| formula | space group | case | functional | volume strain εV [%] |
|---|---|---|---|---|
| 2H-ScCuO2 | P63/mmc | at 2.5 GPa | DFT-r2SCAN | -1.681 |